{"compound": "NaLiCaZrF8", "space_group": "C2", "method": "HSE06", "calculated least direct gap [eV]": 8.63, "energy above competing phases [meV/atom]": 20}